Q: What does RPBE//r2SCAN+rVV10 give for the reaction GaCl3(g) + NH2* → NH(GaCl2)* + HCl(g) (exchange with a surface group; the two bonds swap partners) at a surface Ga atom on H-precovered GaN(0001), reaction site excepted (H-covered to 0.75 monolayer, next to an H-covered Ga, 1.05 nm² periodic surface cell) (remark: not checked against measurements; the surface rearranged as it relaxed)?
A: The E$_{ads}$ of the unreacted molecule (negative = bound) is -1.27 eV, the reaction energy from separated reactants to separated products is 0.41 eV, the reaction energy from separated reactants to adsorbed products, before desorption is 0.35 eV and the desorption energy of the gaseous product is 0.06 eV.

Task: estimate the HSE06-D3(BJ)//r2SCAN+rVV10 result for the reaction Ga(CH3)3(g) → Ga(CH3)2* + CH3* (dissociative adsorption; Ga(CH3)2 goes to the As atom and CH3 to the Ga atom) at the two atoms of one dimer (bare Ga and bare As) on clean GaAs(001)-c(4×4)α (the dimer is the middle one of its block, 1.28 nm² cell) (remark: not checked against measurements).
Answer: E$_{ads}$ of the unreacted molecule (negative = bound) -0.71 eV and energy of the product relative to the separated reactants -1.59 eV

Q: What does r2SCAN+rVV10 give for the etch step (*Ge)2SiF2 + F2(g) → (*Ge)SiF3 + *GeF (F2 breaking the Si-Ge back bond; once the site has reacted with 1 F2; Ge in place of two of the site's Si neighbours) on Si(100)-(2×1), with one F on each dimer atom (1.18 nm² cell) (remark: not checked against measurements)?
A: The adsorption energy E$_{ads}$ prior to reaction, with negative values for exothermic adsorption is -0.18 eV and the E(product) − E(separated reactants) is -7.24 eV.

Q: What does r2SCAN+rVV10 give for the reaction SiCl4(g) → SiCl3* + Cl* (dissociative adsorption) at two neighbouring atoms of a step's edge (bare Si and bare Si) on stepped 4H-SiC(000$\bar{1}$) surface with bilayer steps, H-terminated except at the reaction site (A = 2.62 nm² per surface cell) (remark: not checked against measurements; a structure isn't fully relaxed; its electronic state is in doubt)?
A: The E$_{ads}$ of the unreacted molecule (negative = bound) is -0.40 eV and the energy of the product relative to the separated reactants is -3.04 eV.

Q: What does rev-vdW-DF2//r2SCAN+rVV10 give for the etch step (*O)Si(OH)3 + H3PO4(g) → *OH + Si(OH)3(OPO(OH)2)(g) (H3PO4 breaking the last Si-O back bond; once the site has reacted with 1 H2O) on α-quartz SiO2(0001) with 9.7 geminal silanols per nm² (1.44 nm² cell) (remark: not checked against measurements)?
A: The adsorption energy ΔE$_{ads}$ of the unreacted species (more negative = more strongly bound) is -1.13 eV, the reaction energy from separated reactants to separated products is 0.50 eV, the reaction energy from separated reactants to adsorbed products is -0.85 eV and the desorption energy of the gas-phase product is 1.35 eV.

Task: estimate the ωB97M-V//r2SCAN+rVV10 result for the reaction O-H* + SiH2(NEt2)2 → O-SiH2(NEt2)* + HNEt2 (first ligand exchange) on Ge(100)-(2×1), with one OH and one H on each dimer, and every OH on the same side of the row (1.28 nm² cell) (remark: not checked against measurements).
Answer: E$_{ads}$ of the unreacted molecule (negative = bound) -0.90 eV, reaction energy from separated reactants to separated products -0.96 eV, reaction energy ΔE, separated reactants → separated products, at the most favorable site found -1.04 eV, reaction energy from separated reactants to adsorbed products, before desorption -1.42 eV and desorption energy of the gaseous product 0.46 eV

Task: estimate the ωB97M-V//r2SCAN+rVV10 result for the etch step HBr(g) → Br (on 1 In) + H (on 1 P) (HBr splitting its H-Br bond, starting over In and P) on InP(110) at zero adsorbate coverage (surface area of 1.47 nm² per cell) (remark: not checked against measurements).
Answer: adsorption energy E$_{ads}$ prior to reaction, with negative values for exothermic adsorption -0.44 eV, E(product) − E(separated reactants) -1.60 eV and energy change for the same dissociation on going from isolated reactants to the most stable product identified (whose bonding need not match the equation) -1.78 eV

Task: estimate the ωB97M-V//r2SCAN+rVV10 result for the reaction SiCl2(g) + H* → SiHCl2* (insertion in a surface bond) at a surface Si atom on unrelaxed (coherent) Si$_{0.5}$Ge$_{0.5}$(001)-(2×1) layer with the in-plane lattice of Si, −2.0% strain, H-terminated surface (A = 2.36 nm² per surface cell) (remark: not checked against measurements; one random arrangement of the alloy).
Answer: E$_{ads}$ of the unreacted molecule (negative = bound) -0.57 eV and energy of the product relative to the separated reactants -1.80 eV

Q: What does rev-vdW-DF2//r2SCAN+rVV10 give for the reaction O-H* + HfI4 → O-HfI3* + HI (first ligand exchange) on m-HfO$_{2}$($\bar{1}$11) surface with mixed hydroxylation, 2.3 bridging and 2.3 terminal OH per nm² (A = 1.31 nm² per surface cell) (remark: not checked against measurements; other bonds change too)?
A: The E$_{ads}$ of the unreacted molecule (negative = bound) is -2.35 eV.

Q: What does rev-vdW-DF2//r2SCAN+rVV10 give for the ligand transfer O* + NbF5 → O-NbF4* + F*, which hands F to a top W atom (originally bonded to 5 O) on bare monoclinic WO3(001) (1.08 nm² cell) (remark: not checked against measurements)?
A: The adsorption energy E$_{ads}$ prior to reaction, with negative values for exothermic adsorption is -1.26 eV and the E$_{rxn}$ at the lowest-energy site found, separated reactants → product is -0.54 eV.

Task: estimate the r2SCAN+rVV10 result for the etch step O3(g) → O (on 2 C) + O2 (near the surface, with no covalent bond to it) (O3 breaking its O-O bond) on free sheet of graphene (surface area of 1.30 nm² per cell) (remark: not checked against measurements; its electronic state is in doubt).
Answer: adsorption energy E$_{ads}$ prior to reaction, with negative values for exothermic adsorption -0.40 eV and E(product) − E(separated reactants) -0.89 eV

Task: estimate the RPBE//r2SCAN+rVV10 result for the ligand transfer O* + COF2 → O-COF* + F*, which hands F to a top Mo atom (originally bonded to 6 O) on pristine α-MoO$_{3}$(010) (surface area of 1.29 nm² per cell) (remark: not checked against measurements; the slab may be too thin).
Answer: adsorption energy E$_{ads}$ prior to reaction, with negative values for exothermic adsorption 0.28 eV, E(product) − E(separated reactants) 1.06 eV and E$_{rxn}$ at the lowest-energy site found, separated reactants → product 1.06 eV

Q: What does r2SCAN+rVV10 give for the reaction O-H* + SiH3(NSi2H6) → O-SiH3* + disilazane (first ligand exchange) on hydroxylated α-Al2O3(0001), with 15.3 bridging OH per nm² (1.37 nm² cell) (remark: not checked against measurements)?
A: The E$_{ads}$ of the unreacted molecule (negative = bound) is -0.58 eV, the reaction energy from separated reactants to separated products is -0.39 eV, the reaction energy ΔE, separated reactants → separated products, at the most favorable site found is -0.59 eV, the reaction energy from separated reactants to adsorbed products, before desorption is -1.24 eV and the desorption energy of the gaseous product is 0.85 eV.